Computed values

With r2SCAN, we obtain for orthorhombic TaRhPt (Pnma, #62) a formation energy per atom of -0.68 eV/atom.
Calculations on Fe3V2O8 (R-3m) with r2SCAN yield a formation energy per atom of -2.03 eV/atom.
With r2SCAN, we obtain for tetragonal MnTlAs (I4/mmm, #139) a formation energy per atom of -0.29 eV/atom.
With r2SCAN, we obtain for rhombohedral TiMnCo3SnSb (R3m, #160) a formation energy per atom of -0.26 eV/atom.
With r2SCAN+U, we obtain for Ca2CrVO6 (P21/c) a formation energy per atom of -2.86 eV/atom.
Calculations on monoclinic Tl5Mo6Te8 (Pm, #6) (non-spin-polarized) with r2SCAN yield a formation energy per atom of -0.31 eV/atom.
Calculations on hexagonal InTi6S8 (P-6, #174) with r2SCAN yield a formation energy per atom of -1.54 eV/atom.
With r2SCAN, we obtain for BeVAsO6 (P1) a formation energy per atom of -2.05 eV/atom.